Computed values

Formula & Symmetry & System & Method & Remark & Result \\
\hline
W(110) (clean surface) & - & MoCl5 adsorbed on a full inhibitor layer of pentanenitrile (bound by BuCN → C5H8N* + ½ H2; 2.7 per nm²), at a gas pressure of 10 Pa, in a 1.48 nm² simulation cell & transition-state theory on r²SCAN+rVV10 & not checked against measurements; with estimated vibrations & log10 θ$_{eq}$ of the intact molecule at 400 °C, neglecting reactions -0.1 \\
reaction Ti(CH3CH(CH2)CH3)Cl3* → Ti(CH3C(CH2)CH3)Cl3* + H* on Al-terminated γ-TiAl(110) & - & - & rev-vdW-DF2 & further bonds break past the saddle & d$_{TS}$(C-H), breaking bond 1.49 angstrom; magnitude of the imaginary frequency at the transition state in the rigid-slab approximation 490 cm-1; net QTAIM charge on the adsorbate in the transition state -1.49 e; ZPVE correction to the forward barrier height -0.13 eV \\
bixbyite In2O3 & Ia-3 & W on In's site, C2-symmetric In site, charge +3, no free-carrier scattering, 1e20 defects/cm³ & PBEsol (partly with r²SCAN force constants) + T-matrix and Boltzmann transport & the same calculation in r2SCAN missed its lab check on dopants that give free carriers & mode-averaged phonon scattering rate at 0.5 THz due solely to defect-induced mass disorder 0.0063 ns⁻¹; mode-averaged phonon scattering rate at 1 THz due solely to defect-induced mass disorder 0.11 ns⁻¹; mode-averaged phonon scattering rate at 1.5 THz due solely to defect-induced mass disorder 0.71 ns⁻¹; mode-averaged phonon scattering rate at 2 THz due solely to defect-induced mass disorder 3.4 ns⁻¹; mode-averaged phonon scattering rate at 3 THz due solely to defect-induced mass disorder 22 ns⁻¹; mode-averaged phonon scattering rate at 4 THz due solely to defect-induced mass disorder 23 ns⁻¹ \\
gold & Fm-3m & - & PBEsol on rescaled r²SCAN geometries & not checked against measurements & bulk ballistic conductance per unit area along [1-10] at 300 K 0.918 ×10¹⁵ S/m² \\
amorphous 1:3:6 indium-gallium-zinc oxide & - & O atom (of a hydroxyl; neighbours Zn at 1.98 Å (which has 4 O), In at 2.13 Å (5 O); H at 0.970 Å; 0.97 Å from the defect) at an O vacancy holding two H (charge +2; as one H on metal and a hydroxyl; the missing O was bonded to 1 Ga and 3 Zn; nearest metals Ga at 1.8 Å, Zn at 2.1 Å, Zn at 2.3 Å, Zn at 2.8 Å and Zn at 3.3 Å) & LAK ΔSCF on r²SCAN geometries & a learned potential made the glass; the structure isn't a minimum in HSE06; without the cell's charged background, about 0.2 eV higher per unit of positive charge & O 1s BE shift vs. mean O BE of the defect-free film 1.32 eV \\
bond cleavage in adsorbed HCHO yielding HCO* + H* on the Mo/Si termination of tetragonal MoSi$_{2}$(110) & - & - & rev-vdW-DF2 & not checked against measurements & ΔE$_{r}$ (each adsorbed species calculated separately) 0.02 eV \\
zinc-blende InAs & F-43m & interstitial Ti & HSE06 & a lower state may be missing; a charge may not be stable; unreliable, as a larger cell changes the relaxation energy greatly; this method missed its lab check on levels & Franck–Condon shift for hole capture at charge +2 0.28 eV; mean phonon energy of the q → q + 1 hole-capture transition with q = +2 23 meV \\
an isolated pair of neutral Ag and Pt atoms & - & lowest electronic state found, head-on collision, by centre-of-mass energy & scalar-relativistic PBE0 & not checked against measurements; lacks spin-orbit coupling, which matters here & minimum interatomic separation R$_{min}$ in a collision at 1 eV 1.996 angstrom; minimum interatomic separation R$_{min}$ in a collision at 3 eV 1.899 angstrom; minimum interatomic separation R$_{min}$ in a collision at 10 eV 1.718 angstrom; minimum interatomic separation R$_{min}$ in a collision at 30 eV 1.500 angstrom; minimum interatomic separation R$_{min}$ in a collision at 100 eV 1.232 angstrom \\
CH$_{3}$C(CH$_{2}$)CH$_{3}$(a) → CH$_{3}$C(CH)CH$_{3}$(a) + H(a) on the Ru(0001) facet & - & - & RPBE//rev-vdW-DF2 & not checked against measurements & ΔE$_{r}$ (each adsorbed species calculated separately) -0.33 eV \\
gas-phase DI channel e⁻ + MoCl$_{5}$(OH) → 2e⁻ + MoCl$_{4}$(OH)⁺ + Cl & - & - & PBE0-D3(BJ)//ωB97X-D3(BJ) & not checked against measurements & minimum energy thermochemically required for the reaction at 0 K 10.27 eV \\
sapphire (aluminum(III) oxide) & - & arsenic-on-aluminum substitution, charge -3, spin 1/2, about C1 symmetry, nucleus: O with 3 Al at 1.77 to 1.84 Å, 2.35 Å from the atom with the most spin & DD-PBE0 on HSE06 geometries & this charge is never the stable one & ¹⁷O A$_{iso}$ -100 MHz; uniaxial hyperfine constant b of the oxygen-17 nucleus (A∥ = a + 2b) -14.9 MHz; ¹⁷O C$_{Q}$ 3.58 MHz; local spin population from Voronoi analysis 0.098 electrons \\
hydroxylated m-ZrO$_{2}$(-111) with 4.5 bridging OH/nm² & - & HfCl4 adsorbed on a full inhibitor layer of (dimethylamino)trimethylsilane (bound by SiMe3(NMe2) + H* → SiC3H9* + C2H7N; 3.0 per nm²), less one molecule per cell,, in-plane cell area 1.33 nm² & ωB97M-V//r²SCAN+rVV10 & not checked against measurements; includes a rearrangement of the surface & ΔE$_{ads}$ for the molecularly adsorbed state (negative = stable) -2.60 eV \\
interstitial H in the SiO$_{2}$/Si(110) interface region & - & 0.2 Å into Si from interface 1, 1 Si bonds at q = +1, 1 Si bonds at q = -1 & HSE06 & one site in one model; a metastable level; its depth differs with its charge; this method missed its lab check; includes rebonding & mass-weighted structural difference between the equilibrium geometries in charge states 0 and -1 8.5 amu^½ Å \\
reaction Hf(N(CH3)2)3(NH2)* → Hf(N(CH3)2)2(NH2)* + N(CH3)2* on Hf/N-terminated HfN(100) & - & - & rev-vdW-DF2 & - & d$_{TS}$(Hf-N), breaking bond 3.39 angstrom; magnitude of the imaginary frequency at the transition state in the rigid-slab approximation 152 cm-1; net QTAIM charge on the adsorbate in the transition state -0.84 e; ZPVE correction to the forward barrier height -0.05 eV \\
amorphous Ga$_{2}$O$_{3}$ & - & O atom (bonded to 3 Ga; 2.82 Å from the defect) at an O vacancy (charge +2; the missing O was bonded to 3 Ga; nearest metals Ga at 2.3 Å, Ga at 2.4 Å, Ga at 2.7 Å, Ga at 3.0 Å and Ga at 3.3 Å) & r²SCAN & not checked against measurements; a learned potential made the glass; without the cell's charged background, about 0.2 eV higher per unit of positive charge; with the core hole its sign may differ & initial-state O 1s binding energy relative to the average for oxygen in the defect-free film 0.55 eV; O 1s binding energy shift without final-state effects, relative to the same atom in the absence of the defect 0.71 eV \\
amorphous ternary oxide containing indium and zinc in a mole ratio of 2 to 1 & - & O atom (bonded to 3 In; 3.32 Å from the defect) at an O vacancy holding one H (charge -1; as H on metal; the missing O was bonded to 3 In; nearest metals In at 2.0 Å, In at 2.0 Å, In at 2.2 Å, In at 3.3 Å and In at 3.8 Å) & LAK on r²SCAN geometries & such values missed their lab check; a learned potential made the glass; the structure isn't a minimum in HSE06; it may ionize in a larger cell; metals trap two of the electrons, and in HSE06 such forms are almost never as stable as charge +1; includes a lasting rearrangement of the glass & NQCC C_Q for ¹⁷O 4.57 MHz \\
F_O in amorphous In-Ga-Zn-O (In:Ga:Zn = 4:1:1) & - & O site originally coordinated by Ga (1.98 Å) and three In (2.11, 2.23, 2.43 Å), E$_{F}$ at the CBM, referenced to ½F$_{2}$ and ½O$_{2}$ & HISS & a learned potential made the glass; not checked against measurements; one site in one model & formation energy at charge +1 -0.98 eV \\
amorphous InGaZnO$_{4}$ & - & O atom (bonded to 4 In; 3.65 Å from the defect) at interstitial H (charge +1; as a hydroxyl; nearest metals Zn at 2.4 Å, In at 2.7 Å, In at 2.9 Å, Zn at 2.9 Å and In at 2.9 Å) & HSE06 on r²SCAN geometries & such values missed their lab check; a learned potential made the glass; includes a lasting rearrangement of the glass; the sign means little, as η is near 1 & NQCC C_Q for ¹⁷O 2.69 MHz \\
bulk AlF3 & R-3c & etch reaction AlF3(s) + 2 CH3CN(g) → AlF3(CH3CN)2(g) & r²SCAN+rVV10 & - & energy change of the overall reaction per etched atom 1.47 eV \\
Al & Fm-3m & in compression along [100], other stresses relaxed & PBEsol & not checked against measurements & ideal compressive strength (first maximum of the true stress) 8.27 GPa; compressive ε$_{eng}$ at σ$_{peak}$ 11.3 % \\
a free-standing (001) film of 4 cation layers cut from polar orthorhombic (Pca21) HfO2 & - & polar axis c, with 2 × (O replaced by 2 F) on each face per 26 Å² cell, faces named by its polarization as cut & r²SCAN on r²SCAN+rVV10 geometries & not checked against measurements & polymorph energy of the bulk from which the slab was cut, measured from the monoclinic (P21/c) bulk 61.7 meV per cation \\
silicon (100)-(2×1) with a single fluorine on each dimer atom & - & etch step (*Si)GeF3 + HF(g) → *SiH + GeF4(g) (HF breaking the last Ge-Si back bond; once the site has reacted with 2 F2; Ge in place of the reacting Si atom), 1.18 nm² slab cell & RPBE//r²SCAN+rVV10 & not checked against measurements & energy of adsorption before the reaction step (negative if bound) 0.05 eV; reaction energy at infinite separation of both reactants and products -0.73 eV; final-state energy before desorption, relative to the separated reactants -0.38 eV; reaction energy of the product desorption step -0.35 eV \\
Mg single atom on pristine InSe monolayer, free-standing & - & at its adsorption site & r²SCAN+rVV10 & - & Bader charge of Mg 1.05 e; Hirshfeld-partitioned spin magnetization on Mg 0.22 μB; spin moment of the whole cell (N↑ − N↓) 0 μB; distance of closest approach between Mg and Se atoms 2.75 angstrom \\
gas-phase reaction Sr(OiPr)2 → SrH(OiPr) + Me2CO & - & - & transition-state theory on ωB97M(2)//ωB97M-V & not checked against measurements; the saddle lies below the separated products & log10 of the high-pressure-limit rate constant in s⁻¹ at 200 °C -3.9; log10 of the high-pressure-limit rate constant in s⁻¹ at 300 °C 0.2; log10 of the high-pressure-limit rate constant in s⁻¹ at 400 °C 3.1 \\
Al on Ga's site near the interface of amorphous Al2O3 on amorphous InGa3Zn2O8 & - & 2.1 Å into the amorphous InGa3Zn2O8 from interface 1 & TASK & one site in one model; shallow levels aren't counted & stable charge q between the valence and conduction band edges of a-InGa$_{3}$Zn$_{2}$O$_{8}$ 0.00 e \\
metathesis reaction TiCl$_{4}$ + AlH(CH$_{3}$)$_{2}$ → TiHCl$_{3}$ + Al(CH$_{3}$)$_{2}$Cl in the gas phase & - & - & PBE0-D3(BJ)//ωB97X-D3(BJ) & not checked against measurements & Δ$_{r}$H(298 K) 2.2 kJ/mol \\
hydrogen-passivated germanium (110) surface & - & reaction H* + H* → H2(g) (recombinative desorption) at two bonded surface atoms (Ge-H and Ge-H), in-plane supercell area 1.36 nm² & transition-state theory on HSE06-D3(BJ)//r²SCAN+rVV10 & r2SCAN+rVV10 missed its lab check on barriers & log k (base 10, s⁻¹), 300 °C -7.7; log k (base 10, s⁻¹), 400 °C -4.5; log k (base 10, s⁻¹), 500 °C -2.1 \\
Si at the Σ5 (210)[001] symmetric tilt grain boundary in bcc Mo & - & substituting for Mo, 1.13 solute atoms per nm² & LAK + Landauer transport & the same calculation in r2SCAN missed its lab check on pure metals' clean boundaries; may not be converged & ΔRA relative to the clean boundary 0.024 fΩ m²; resistance-area product 1.02 fΩ m²; mean electron reflectivity 54.2 %; G/A (Landauer) 0.5339 ×10¹⁵ S/m² \\
HfAl & Cmcm & Hf on Al's site & r²SCAN + defect scattering theory & not checked against measurements & Tr(Δρ$_{0}$)/(3c) (c → 0) 32.7 μΩ cm per at.%; dilute-limit defect resistivity per at.% for current along a 12.9 μΩ cm per at.%; dρ_0,b/dc (c → 0) 45.5 μΩ cm per at.%; dilute-limit defect resistivity per at.% for current along c 39.7 μΩ cm per at.% \\
reaction Al(CH3CH(CH2)CH3)3* + ScCp2Cl* → Al(CH3CH(CH2)CH3)3Cl* + ScCp2* on Al/Sc-terminated Al3Sc(111) & - & - & optB88-vdW//rev-vdW-DF2 & the same calculation in rev-vdW-DF2 missed its lab check; the path may rise further; only an estimate, as no saddle converged & E$_{TS}$ − E$_{IS}$, with the reactants adsorbed separately as the initial state 0.52 eV \\
gaseous ZnMe(nBu) & - & name: butyl(methyl)zinc & B2GP-PLYP-D3(BJ)//ωB97X-D3(BJ) & not checked against measurements & AIE 8.28 eV \\
fluorinated rutile SnO$_{2}$(110) surface with F coverage of 9.3 nm⁻² & - & reaction SnCl3* + F* → Sn vacancy + SnFCl3(g) at a top Sn atom (originally bonded to 5 O and 1 F), 1.29 nm² slab cell & ωB97M-V//r²SCAN+rVV10 & not checked against measurements; a state may be metastable; sensitive to the slab's thickness & E$_{des}$ of the etch product 2.58 eV \\